MnNi₅Al₄ [P4/mmm, No. 123]; r2SCAN meta-GGA; imaginary part of the interband dielectric function at 3 eV 11; imaginary part of the interband dielectric function at 5 eV 8.3
InWO4 [Cmmm]; r²SCAN+U; mean atomic volume 12 Å³/atom
ScCo4Cu [F-43m]; r2SCAN meta-GGA; local magnetic moment on Sc -0.40 μB; local magnetic moment on Co 1.80 μB; local magnetic moment on Cu -0.04 μB
Rb₂KNaI₄ [P2/m, No. 10]; r²SCAN+rVV10; calculated direct band gap 4.32 eV; calculated band gap including spin-orbit coupling 4.00 eV